| formula | space group | case | theory | remark | equilibrium activation energy Q for diffusion via Rh vacancies in the Rh-rich limit, measured from its lowest-energy site [eV] | Si-rich equilibrium activation enthalpy of diffusion via V_Rh, with its most stable site as the zero of energy [eV] |
|---|---|---|---|---|---|---|
| RhSi | Pnma, orthorhombic | Os dissolved, chemical potentials bounded by the elemental phases or spontaneous vacancy formation, competing compounds not considered | optB86b-vdW on r2SCAN geometries | the same calculation in r2SCAN missed its lab check | 5.67 | 4.10 |